First-principles data

A (121) slab of Sr3MgGe2 [Ibam, No. 72] (terminated by Sr over Sr, from the bulk band edges) was studied in HSE06, where its ionization energy equals 2.3 eV.
A (001) slab of Li4Ca2MgSi2N6 [C2/m, No. 12] (terminated by Li2Si over N, from the bulk band edges) was studied in r²SCAN, where its ionization energy equals 3.6 eV.
The (201) surface of Sr2ZrTe4 [Pbam] (ending in Sr over Te, from the bulk band edges) was studied in r2SCAN+rVV10, where its ionization energy equals 4.1 eV.
Within r²SCAN, a (100) slab of Li3PO4 [Pnma, No. 62] (terminated by Li2O2 over PO, from the bulk band edges) is found to have an ionization energy of 6.5 eV.
A (010) slab of alpha-UO2(OH)2 (terminated by OH over O, from the bulk band edges) was studied in r2SCAN+rVV10, where its ionization energy equals 6.9 eV.
A (100) slab of BaLa2PdO5 [P4/mbm, No. 127] (terminated by La over 2 O, from the bulk band edges) was studied in HSE06, where its ionization energy equals 4.5 eV.
Within HSE06, a (001) slab of SbOF3 [P-1, No. 2] (terminated by F over F and SbF, from the bulk band edges) is found to have an ionization energy of 11.2 eV.
Within HSE06, the (001) surface of C10H8N6Se2Zn [Cmce] (ending in Se over C, N (out of C2N3) and Zn, from the bulk band edges) is found to have an ionization energy of 7.8 eV.